Simulation summary

the aqueous cleavage of the Ge-O bond of GeH2(GeH3)-OH (a cluster model of germanium) by H3PO4, 3 further explicit waters, etchant at 1 mol/L, associative path
functional: ωB97M-V/SMD//B3LYP-D4
remark: this method missed its lab check; no saddle was found, so a constrained structure stands in for it
Gibbs energy at 25 °C of the second transition state, where the germanium–oxygen bond breaks, referenced to infinitely separated reactants: 16.2 kJ mol⁻¹

aqueous cleavage of the Si-N bond of Si(NH2)3-NH2 (a cluster model of silicon nitride) by water (helped by acetic acid), plus 3 explicit H2O, etchant conc. 1 M, proceeding associatively
functional: ωB97M-V/C-PCM//B3LYP-D4
remark: this method missed its lab check; in ωB97M-V/SMD it lies below a neighboring minimum, so is no barrier from that side
G$_{rel}$ of the 2nd TS (H transfer, 25 °C, reference: reactants at infinite separation): 3.7 kJ mol⁻¹